First-principles data

- MnTi₂SnO₆ [R3, No. 146], (0001)-plane biaxial strain: +2%: DFT-LDA largest atomic spin magnetic moment 4.715 μ_B
- CrInF5 [Immm]: LAK largest atomic spin magnetic moment 3.739 μ_B
- BaIn₂V₄O₁₂ [I4̄, No. 82]: PBE+U largest atomic spin magnetic moment 0.000 μ_B
- ilmenite-type MnSnO3 [R-3]: DFT-LDA largest atomic spin magnetic moment 4.738 μ_B